Crystal; Symmetry; System; Functional; Remark; Result
Mn (elemental manganese); No. 194; Ni(Mn) (site 1 of 2), 16.7% Ni doping; WC; doubtful: the average over energy may be far from the value at the Fermi level itself, and can even change the other way; N(E) within ~0.4 eV of E_F 1.386 states/eV per atom
C3W4; No. 139; Si(C) (site 2 of 2), substitution level 1/15; r2SCAN+SOC; -; N(E) within ~0.4 eV of E_F 0.403 states/eV per atom
Ca2PdPt8Sr; No. 12; -; HSE06; -; N(E) within ~0.4 eV of E_F 0.472 states/eV per atom
CoPtNi2; I-4m2; neutral N interstitial, 32-atom cell; PBEsol; -; "N(E) within ~0.4 eV of E_F 1.264 states/eV per atom; spin polarization around the Fermi energy -44.91 %; maximum local spin moment 1.817 μB"